Q: What does r²SCAN+rVV10 give for NaHgSbSe3 (space group P213)?
A: The binding energy of the indirect exciton with the ions' screening is 0.1069 eV, the binding energy of the lowest exciton with the ions' screening is 0.1069 eV, the radius of the lowest exciton with the ions' screening is 8.5 Å, the phonon energy under which nine tenths of the ions' screening lies is 28 meV, the share by which the ions weaken the lowest exciton's binding is 32 % and the ratio of the direct exciton's binding energy to the energy of the highest polar phonons is 3.99.